Simulation summary

Q: What does HISS give for tetragonal LaCoBC(100) [P4/nmm] (9.3 Å thick) (remark: doubtful)?
A: The E_vac − EF is 2.83 eV.

Task: estimate the DFT-HSE06 result for the (001) surface of RhIn4 [P4/mmm] (12.0 Å film).
Answer: E_vac − EF 3.73 eV